Compound, Space group, System, Method, Result
monoclinic Li2Ba2ZrS5, "C2/m, no. 12", -, evGW0@r2SCAN, calculated E_gap 2.49 eV
Al4AsSb3, Amm2, -, DFT (LDA), effective mass of electrons 0.09 m_0
orthorhombic Si3CSn2, "Imm2, no. 44", +1.5% biaxial strain in the (100) plane, HSE03, calculated E_gap 0.00 eV
monoclinic InAl4As2Sb3, "Cm, no. 8", -, r2SCAN+rVV10, effective mass of electrons 0.27 m_0
tetragonal MgRh2NiC, "P4/mmm, no. 123", -1.6% biaxial strain in the (110) plane, OFR2, density of states within about 0.2 eV of the Fermi energy 0.273 states/eV per atom; E_strained − E_unstrained 7.197 meV per atom; average of the two in-plane principal stresses (tension taken as positive) -5.828 GPa
orthorhombic CaLiAuAl, "Cmc21, no. 36", -, rev-vdW-DF2, calculated E_gap 0.00 eV
scheelite scandium vanadate, -, +0.75% biaxial strain in the (001) plane, r2SCAN+D3(BJ), "lowest Γ-point phonon frequency excluding acoustic modes (imaginary reported as negative) 186.7 cm^-1; relative permittivity ε_r (electronic contribution, averaged over directions) 5.552; directionally averaged long-wavelength refractive index 2.356; double refraction (n_e − n_o) -0.161"
tetragonal NbIr5Al4, "P4/mmm, no. 123", -, PET-OMAD-S (machine-learned potential), G_H 116.0 GPa; polycrystalline Young's modulus (Hill) 298.8 GPa; elastic constant C11 395.6 GPa; elastic constant C12 134.2 GPa; elastic constant C13 180.2 GPa; elastic constant C33 326.8 GPa